{"formula": "hexagonal niobium monosulfide (NbS)", "sg": "P6̄m2", "xc": "r2SCAN", "lattice constant a [Å]": 3.300, "lattice constant c [Å]": 3.314, "density [g/cm³]": 6.638, "mean distance to the nearest neighbour [Å]": 2.525, "shortest distance from S to its first shell of neighbours [Å]": 2.525, "longest distance from S to its first shell of neighbours [Å]": 2.525, "experimental value": "a = 3.32, c = 3.23 Å (WC type, S-poor, in equilibrium with Nb, X-ray powder diffraction)"}
{"formula": "monoclinic In₂Te₂BrI", "sg": "Cm", "xc": "HSE06+D3", "lattice constant a [Å]": 16.13, "lattice constant b [Å]": 4.390, "lattice constant c [Å]": 7.536, "density [g/cm³]": 4.848, "mean distance to the nearest neighbour [Å]": 2.668, "β of the conventional cell [°]": 117.4}